Calculated properties

H interstitial near the Si(110) interface with SiO2, Δz = 2.2 Å into Si from interface 1, 2 Si bonded in the +1 state, 1 Si in the -1 state | HSE06 (remark: one site in one model; this method missed its lab check) | E_t − E_v (+1/-1), Si 0.93 eV | depth of the (+1/-1) transition level below the Si conduction band edge 0.19 eV | +1/-1 CTL referenced to the VBM of amorphous SiO2 4.47 eV | separation between the amorphous SiO2 conduction-band edge and the +1/-1 trap level, E_C − E_t 3.00 eV